rVV10 predicts that Cu2HgPbS4 in #121 has a volume per atom of 23.3 Å^3/atom.

DFT-HSE06 gives Ir5Al4Ge in #123 (under uniaxial strain of +2% in the [110] direction, other dimensions fixed) (remark: doubtful) a DOS within ~0.2 eV of EF of 0.199 states/eV per atom.

SG4 predicts that ZrTi3Si4 in #8 (-1% uniaxial strain parallel to [100]) has a volume per atom of 15.2 Å^3/atom.

r2SCAN+rVV10 gives Sn2Ge2SSe3 in Pm a directionally averaged hole effective mass (harmonic mean) of 0.432 m_e.

DFT-PBEsol gives Pd3Si in #221 a C44 of 94.05 GPa, a ν (Hill average) of 0.338, a longitudinal sound velocity vl (polycrystalline) of 5.465 km/s, an isotropic aggregate VS of 2.705 km/s and an elastic Debye temperature θD of 374.4 K.

r2SCAN+D4 predicts that In3N2P in P3m1 (+3% uniaxial strain along [11-20]) has a volume per atom of 18.6 Å^3/atom.

vdW-DF3-opt2 predicts that CdTi2Mo in #123 has a heat of formation of -0.14 eV/atom.

DFT-PBEsol gives HfSnS4 in #82 a static relative permittivity of 9.4.

DFT-r2SCAN gives Au2Ge2BiSb in Pm (+1% uniaxial strain along [001]) (remark: without LO-TO splitting) a highest Γ-point phonon frequency of 148 1/cm.

PET-MAD-S 1.6 (machine-learned potential) predicts that CsIF in I4/mmm has a C44 of 3.56 GPa, a ν (Hill average) of 0.337, a longitudinal sound velocity vl (polycrystalline) of 2.457 km/s, an isotropic aggregate VS of 1.218 km/s and an elastic Debye temperature θD of 125.1 K.

vdW-DF2 predicts that LiCuInAlTe2S2 in #1 has a calculated Eg of 0.74 eV.

PBEsol+DMFT predicts that WPd6Zn in P4/mmm has a largest paramagnetic-state d-shell local moment at long times of 0.007 μB, a maximum instantaneous local moment of a d shell of 0.773 μB and a quasiparticle mass enhancement of 1.016.